First-principles data

* rhombohedral Tl8Ge5O14 (R-3c, rhombohedral): DFT-HSE06 calculated minimum direct band gap 3.03 eV, calculated energy gap including spin-orbit interaction 2.91 eV
* orthorhombic HgBe3Te4 (mercury beryllium telluride) (Pmn2_1, orthorhombic): DFT-HSE06 calculated minimum direct band gap 2.22 eV
* trigonal B3C2N5 (P3m1, trigonal): DFT-HSE06 calculated minimum direct band gap 2.88 eV
* cubic Ba2TiPoO6 (Fm-3m, cubic): DFT-HSE06 calculated minimum direct band gap 3.38 eV, calculated energy gap including spin-orbit interaction 2.56 eV
* orthorhombic Zn3Sb2As2O6F6 (Fmm2, orthorhombic): DFT-HSE06 calculated minimum direct band gap 4.85 eV
* Al4O3(AsO4)2 (P-1): DFT-HSE06 calculated minimum direct band gap 4.86 eV
* rhombohedral MgHgTe2 (magnesium mercury telluride) (R3m, rhombohedral): DFT-HSE06 calculated minimum direct band gap 1.03 eV
* tetragonal Sr4GeTe2 (I-42d, tetragonal): r2SCANh calculated minimum direct band gap 1.79 eV, calculated energy gap including spin-orbit interaction 1.67 eV, crystallographic density Dx 4.66 g/cc, formation energy with respect to competing phases 47 meV per atom